| Crystal | Space group | Method | Result |
|---|---|---|---|
| CuScTe$_2$ | R3m | r²SCAN+rVV10 | mean Cu Bader volume 16.3 Å³; mean Sc Bader volume 11.8 Å³; mean Te Bader volume 38.0 Å³ |
| barium monoaluminate | Ama2 | r²SCAN+SOC | valence-band spin splitting 0.00 meV; spin-orbit-induced spin splitting in the conduction band 0.00 meV |
| C$_{14}$H$_9$Cl$_3$N$_2$OS | P$\bar{1}$ | r²SCAN+SOC | valence-band spin splitting 0.00 meV; valence-band spin-splitting coefficient α 0.00 eV Å; spin-orbit-induced spin splitting in the conduction band 0.00 meV; coefficient α of the linear-in-k spin splitting in the conduction band 0.00 eV Å |
| Ca$_3$SeO$_6$ | R$\bar{3}$ | r²SCAN shifted to the HSE06 gap | static index of refraction (electronic only) 1.80; electronic dielectric constant 3.24; n(589 nm) 1.83; long-wavelength refractive-index anisotropy 0.016; Δn(589 nm) 0.017; Abbe's number 44 |
| DyFe6Ge6 | #63 | r²SCAN | mean Bader charge on dysprosium atoms 1.48 e; mean Bader charge on iron atoms 0.15 e; mean Bader charge on germanium atoms -0.39 e |
| K$_2$YUTe$_4$ | P2/m | r²SCAN+rVV10 | mean K Bader volume 22.3 Å³; mean Y Bader volume 16.8 Å³; mean U Bader volume 24.5 Å³; mean Te Bader volume 50.6 Å³ |
| C$_2$H$_8$NO$_5$P | P2$_1$/c | r²SCAN+rVV10 | electron band mass 7.30 m_e |
| Mg6Ni2In | Immm | r²SCAN | Fermi-level density of states 0.42 per eV per atom |
| Pd$_8$CuSi$_2$ | Immm | r²SCAN | Fermi-level DOS projected onto Pd 4d orbitals (per eV per Pd atom) 0.27; Fermi-level DOS projected onto Cu 3d orbitals (per eV per Cu atom) 0.27; Fermi-level DOS projected onto Si 3p orbitals (per eV per Si atom) 0.34 |
| CuAg$_2$ | I4/mmm | r²SCAN | Fermi-level DOS projected onto Cu 3d orbitals (per eV per Cu atom) 0.085; Fermi-level DOS projected onto Ag 4d orbitals (per eV per Ag atom) 0.042 |
| Rh$_3$InSnS$_2$ | R$\bar{3}$m | r²SCAN | interband ε$_2$ at 3 eV 11; interband ε$_2$ at 5 eV 9.6 |
| Ba$_2$ZrOSe$_3$ | Immm | r²SCAN+rVV10 | electric field gradient V$_{zz}$ at Ba 5.70 ×10²¹ V/m²; asymmetry parameter η of the Ba EFG tensor 0.05; absolute value of eQV_zz/h at the barium nucleus 32.5 MHz; highest Ba NQR frequency 16.3 MHz; electric field gradient V$_{zz}$ at Zr -22.2 ×10²¹ V/m²; asymmetry parameter η of the Zr EFG tensor 0.02 |
| Na$_5$TbMo$_4$O$_{16}$ | I4$_1$/a | r²SCAN | minimum molybdenum–oxygen bond distance d$_{min}$ 1.74 Å; minimum sodium–oxygen bond distance d$_{min}$ 2.29 Å; minimum terbium–oxygen bond distance d$_{min}$ 2.37 Å |
| Bi$_2$FeGaO$_6$ | P1 | r²SCAN+U | C$_{44}$ 43.1 GPa; C$_{55}$ 76.6 GPa; C$_{66}$ 61.0 GPa; C$_{14}$ -12.3 GPa; C$_{15}$ -14.4 GPa; C$_{16}$ -12.3 GPa |
| Ag$_3$PS$_3$ | P2$_1$/c | r²SCAN | distance to the convex hull 59 meV atom⁻¹; E$_{coh}$ 3.15 eV per atom; density ρ 5.06 g/cm³ |
| Ra$_2$ZnSb$_2$ | Ibam | r²SCAN+rVV10 shifted to the HSE06 gap | theoretical E$_{onset}$ − E$_g$ 0.25 eV; absorption threshold for vertical transitions at α = 10 μm⁻¹ 1.91 eV; coefficient of direct absorption for 589 nm light 23 per μm; ideal PCE at 0.5 μm absorber thickness (direct transitions only) 24.9 % |
| Fe$_2$PaWO$_8$ | I$\bar{4}$m2 | r²SCAN+U | electron band mass 3.90 m_e |
| Zr$_3$Ni$_3$PdAs$_4$ | Pm | r²SCAN | Fermi-level density of states 0.17 per eV per atom |
| La$_3$Rh$_4$In$_2$ | C2/m | r²SCAN | Fermi-level DOS projected onto La 5d orbitals (per eV per La atom) 0.60; Fermi-level DOS projected onto La 4f orbitals (per eV per La atom) 0.065; Fermi-level DOS projected onto Rh 4d orbitals (per eV per Rh atom) 0.39; Fermi-level DOS projected onto In 5s orbitals (per eV per In atom) 0.052; Fermi-level DOS projected onto In 5p orbitals (per eV per In atom) 0.54 |
| TlCr2OsO8 | Cmmm | r²SCAN+U | minimum osmium–oxygen bond distance d$_{min}$ 1.88 Å; minimum chromium–oxygen bond distance d$_{min}$ 1.93 Å; minimum thallium–oxygen bond distance d$_{min}$ 2.08 Å |
| YCo$_3$ | Cmcm | r²SCAN | n(Y 4d) per atom summed over filled states 2.4; barycentre of the filled part of the Y 4d band referenced to the Fermi energy -2.53 eV; n(Co 3d) per atom summed over filled states 7.8; barycentre of the filled part of the Co 3d band referenced to the Fermi energy -2.56 eV |
| BaScMgSn2 | I-4m2 | r²SCAN | L* 71; CIE a* 3; CIELAB b* -2; C* value in CIELAB color space 4 |
| Ba$_3$MgPtO$_6$ | R$\bar{3}$c | r²SCAN | splitting of the top two valence bands 0.00 eV |
| V$_5$CrFe$_4$ | P4/mmm | r²SCAN | total magnetic moment per atom 0.3 Bohr magnetons per atom |